Calculated properties

crystal	symmetry	case	method	remark	isotropic ¹¹⁵In hyperfine coupling a [MHz]	axial ¹¹⁵In hyperfine coupling b (A∥ = a + 2b) [MHz]
InGaZnO4	P2/m	Si on Ga's site next to interstitial O, Ga and Zn ordered in rows, charge 0, spin 1/2, about C1 symmetry, nucleus: In with 6 O at 2.14 to 2.26 Å, 3.59 Å from the atom with the most spin	PBEsol on HSE06 geometries	this charge is never the stable one; the isotropic part lacks core polarization	1.98	0.34